tetragonal Ag<sub>2</sub>ZnSnTe<sub>4</sub> (silver zinc tin telluride) (I-4)
functional: HSE06+D3
formation energy: -0.23 eV per atom

BaTiN2 (P4/nmm), (001) surface
functional: DFT-r2SCAN
remark: on (001), N next to Ba, H to Ba and N
r2SCAN NH<sub>3</sub>* dissociation barrier: 0.15 eV
r2SCAN saddle-point energy for NH<sub>3</sub> dissociation: -0.32 eV

orthorhombic NaLi<sub>2</sub>Al<sub>3</sub>Sb<sub>2</sub>Te<sub>2</sub>Br<sub>2</sub> (Pmc2<sub>1</sub>)
functional: a fit to the RPA's screening (on r²SCAN's bands)
range-separation parameter of the model dielectric function: 1.09 Å⁻¹

monoclinic MoTeO<sub>6</sub> (Pc), element: O
functional: r²SCAN+U
surface V_O formation energy: -0.67 eV

Cs₄Pr₆OsI₁₃ (C2/m), (112̄) face
functional: r²SCAN+rVV10
specific surface energy: 0.25 J/m^2

tetragonal CaLaPd<sub>6</sub> intermetallic (P4/mmm)
functional: DFT-r2SCAN
atomic volume: 17.9 Å^3/atom

tetragonal Co<sub>2</sub>IrPd<sub>7</sub> intermetallic (P4/mmm), interstitial H atom
functional: DFT-r2SCAN
binding energy (BE) of one additional H atom: 0.06 eV
change in cell volume induced by one extra hydrogen atom: 3.7 Å3
change in total magnetic moment of the cell on adding one H atom: -0.88 μ_B
decrease in total magnetic moment on adding one H atom: 0.88 μ_B

triclinic CdZn<sub>19</sub>Sn<sub>20</sub>N<sub>40</sub> (cadmium zinc tin nitride) (P1)
functional: DFT-HSE06
atomic volume: 13.6 Å^3/atom